Simulation summary

Q: What does r2SCAN give for Bi2PbAu3 [P-6m2, No. 187]?
A: The density is 12.79 g/cm³, the cohesive energy is 2.96 eV/atom and the states at Fermi level is 0.35 per eV per atom.

Task: estimate the r2SCAN result for RuLaC2 [Cmcm, No. 63].
Answer: density 7.64 g/cm³, energy above competing phases 26 meV/atom, cohesive energy 6.63 eV/atom and states at Fermi level 0.51 per eV per atom

Q: What does LDA give for NiYB4 [Cmmm, No. 65]?
A: The density is 5.75 g/cm³ and the states at Fermi level is 0.33 per eV per atom.

Q: What does r2SCAN+rVV10 give for Sr2NaIO6 [R-3, No. 148]?
A: The density is 5.27 g/cm³, the energy above competing phases is -53 meV/atom and the cohesive energy is 4.41 eV/atom.